Crystal  Symmetry  Method  R(450 nm) [%]  R(550 nm) [%]  R(633 nm) [%]  R(650 nm) [%]
Ag1 Pd1 Zn5  Imma  DFT-r2SCAN  62  61  64  65